Computed values

HgCd4SeTe4 [R3m]
functional: PET-OMAD-S+D3(BJ) (machine-learned potential)
formation energy per atom: -0.3 eV per atom

Ti4MoWAl6 [C2/m]
functional: WC
remark: doubtful: it includes the strain energy of another functional's geometry
formation energy per atom: -0.3 eV per atom

monoclinic ordered K₀.₄Na₀.₆H [C2/m, monoclinic]
functional: r2SCAN+SOC
formation energy per atom: -0.3 eV per atom

orthorhombic LuMoN₃ [Ama2, orthorhombic]
functional: PET-OMat-S (machine-learned potential)
formation energy per atom: -1.0 eV per atom

orthorhombic GaIn₂Pd₃Rh₃Zn₃ [Cmm2, orthorhombic]
functional: DFT-r2SCAN
formation energy per atom: -0.6 eV per atom

tetragonal ordered Hf₀.₇₅Zr₀.₂₅TaN [I4mm, tetragonal]
functional: DFT-r2SCAN
formation energy per atom: -1.2 eV per atom

rhombohedral CrH₆Na₃ [R3̄, rhombohedral]
functional: revTPSS
remark: doubtful: it includes the strain energy of another functional's geometry
formation energy per atom: -0.2 eV per atom

trigonal AgF₆GaTl₂ [P3̄m1, trigonal]
functional: MS2
remark: doubtful: it includes the strain energy of another functional's geometry
formation energy per atom: -1.8 eV per atom

Hf3S4Te2 [P3m1]
functional: r2SCAN+D3(BJ)
formation energy per atom: -1.6 eV per atom

hexagonal HI₂Pr [P6₃/mmc, hexagonal]
functional: rVV10
formation energy per atom: -1.5 eV per atom

triclinic ordered Sn₀.₂₅Ge₀.₇₅S₂ [P1, triclinic]
functional: DFT-r2SCAN
formation energy per atom: -0.4 eV per atom

tetragonal MgNOSc [P4/mmm, tetragonal]
functional: DFT-HSE06
formation energy per atom: -2.4 eV per atom

cubic Nb₃Ru [Pm3̄n, cubic]
functional: DFT (LDA)
formation energy per atom: -0.2 eV per atom

trigonal C₃NbTiW [P3m1, trigonal]
functional: DFT-PBEsol
formation energy per atom: -0.5 eV per atom

hexagonal GeRu₆Si₂ [P6̄, hexagonal]
functional: DFT-r2SCAN
formation energy per atom: -0.2 eV per atom

Y2Se3 [C2/c]
functional: DFT-r2SCAN
formation energy per atom: -2.2 eV per atom